Computed values

r2SCAN ΔSCF on r2SCAN+rVV10 geometries gives an O atom (in C9H17HfN2O3; bonded to O and C; accepting an H bond from O) of the adsorbed product of the step O-Hf(C5H5)(NMe2)2* + O3 → O-Hf(C5H5)(NMe2)(NMeCH2-OOOH)* (earlier: HfCp(NMe2)3 binds at O-H and loses NMe2 as HNMe2) on α-cristobalite SiO2(101) slab with single (Q3) silanols at a coverage of 4.9 nm⁻² (coverage 0.61 per nm²) (remark: not checked against measurements; the product may have lower forms) an oxygen 1s binding energy shift excluding final-state relaxation (measured from O bonded to one neighbouring O in O3 vapour) of -0.62 eV.